With r2SCAN meta-GGA, we obtain for monoclinic Cd2SnGeP3As in Pm, No. 6 a density of 4.847 g/cm³, a mean distance to the nearest neighbour of 2.442 Å, a lattice constant a of 7.128 Å, a lattice constant b of 8.306 Å, a lattice constant c of 7.143 Å and a β of the conventional cell of 108.9 °.
With HSE06 hybrid DFT, we obtain for PbCd3S4 in Cm a density of 5.085 g/cm³, a mean distance to the nearest neighbour of 2.575 Å, a lattice constant a of 14.33 Å, a lattice constant b of 8.397 Å, a lattice constant c of 9.910 Å and a β of the conventional cell of 132.5 °.
With r2SCAN meta-GGA, we obtain for δ-Ni2Al3 a density of 4.873 g/cm³, a mean distance to the nearest neighbour of 2.420 Å, a lattice constant a of 4.006 Å, a lattice constant c of 4.863 Å and a mean distance from the Ni site to its 11 nearest neighbours of 2.529 Å. Experimentally, Ni2Al3 (P-3m1) has a density of 4.9 g/cm³ and a = 4.036, c = 4.897 Å (D5_13).
Calculations on Hf2ZrSnTe6S2 in P2/m with r2SCAN+rVV10 yield a density of 6.422 g/cm³, a mean distance to the nearest neighbour of 2.724 Å, a lattice constant a of 9.470 Å, a lattice constant b of 3.896 Å, a lattice constant c of 9.790 Å and a β of the conventional cell of 91.28 °.